a-Si$_{3}$N$_{4}$ surface bearing 4.3 NH$_{2}$ groups and 4.3 NH groups per nm², reaction N-H* + HfCl4 → N-HfCl3* + HCl at a full inhibitor layer of CF3COOH (bound by CF3COOH + NH2* → C2O2F3* + NH3; 3.4 per nm²), 1.16 nm² surface unit cell, gas-phase pressure of 10 Pa / transition-state theory on ωB97M-V//r²SCAN+rVV10 (remark: not checked against measurements; from a constrained structure, not a true saddle; its edge-sharing tetrahedra may be unusually reactive; one patch of a glass that a learned potential made; the slab has a lower form; with estimated vibrations) / Arrhenius activation energy E$_{a}$ with the adsorbed state as initial state, T = 250 °C: 1.50 eV / log10 of the rate constant from the adsorbed state in s⁻¹ at 250 °C: -1.4 / common logarithm of the rate coefficient for the reverse process (per second) at 250 °C: 10.2 / lg of the reactive collision probability at the surface at 250 °C: -8.3
H-passivated Si(100)-2×1 with each dimer atom bonded to one H, reaction Si-H* + AcOH → Si-OAc* + H2 (AcOH = acetic acid), 1.18 nm² surface unit cell, gas-phase pressure of 10 Pa / transition-state theory on r²SCAN+rVV10 (remark: this method missed its lab check on sticking probabilities) / Arrhenius activation energy E$_{a}$ with the adsorbed state as initial state, T = 250 °C: 0.98 eV / log10 of the pre-exponential factor for the reaction from the adsorbed state in s⁻¹ at 250 °C: 11.8 / log10 of the rate constant from the adsorbed state in s⁻¹ at 250 °C: 2.4 / common logarithm of the rate coefficient for the reverse process (per second) at 250 °C: -4.5 / lg of the reactive collision probability at the surface at 250 °C: -11.0
methylated amorphous SiO2 (a model of SiOCH), with 2.8 Si-CH3 and 1.4 OH per nm², reaction MeSH → SMe* + H* (by S-H scission, opening one of the surface's Si-O bonds; MeSH = methanethiol), 1.45 nm² cell, gas at 10 Pa / transition-state theory on rev-vdW-DF2//r²SCAN+rVV10 (remark: this method missed its lab check on sticking probabilities; one patch of a glass that a learned potential made; the slab may have a lower form) / Arrhenius activation energy E$_{a}$ with the adsorbed state as initial state, T = 250 °C: 1.40 eV / log10 of the rate constant from the adsorbed state in s⁻¹ at 250 °C: -2.0 / common logarithm of the rate coefficient for the reverse process (per second) at 250 °C: 4.5 / log10 of the gross forward rate per site in s⁻¹ at 250 °C, not corrected for the reverse reaction: -8.9
bare TiN(100) surface, reaction Ru(tmm)(CO)3 → Ru(tmm)(CO)2* + CO* (Ru(tmm)(CO)3 = tricarbonyl(trimethylenemethane)ruthenium) at a full inhibitor layer of aniline (bound by aniline → C6H6N* + ½ H2; 4.5 per nm²), less one molecule per cell,, 1.78 nm² surface unit cell, gas-phase pressure of 10 Pa / transition-state theory on r²SCAN+rVV10 (remark: not checked against measurements; from a constrained structure, not a true saddle; with estimated vibrations) / Arrhenius activation energy E$_{a}$ with the adsorbed state as initial state, T = 250 °C: 0.68 eV / log10 of the pre-exponential factor for the reaction from the adsorbed state in s⁻¹ at 250 °C: 13.1 / log10 of the rate constant from the adsorbed state in s⁻¹ at 250 °C: 6.6 / common logarithm of the rate coefficient for the reverse process (per second) at 250 °C: 10.3 / log10 of the gross forward rate per site in s⁻¹ at 250 °C, not corrected for the reverse reaction: -4.3